First-principles data

L12 HoGa3 / r2SCAN / bare Drude plasma energy: 7.25 eV / lowest plasmon energy ħω_pl: 14.41 eV / plasmonic quality factor −ε_1/ε_2 at 633 nm: 0.36 / solar absorptance of an opaque sample: 28 % / fraction of daylight transmitted by a 10-nm-thick film: 12 % / mean imaginary dielectric constant ε₂ due to interband transitions at wavelengths of 800 to 2500 nm: 31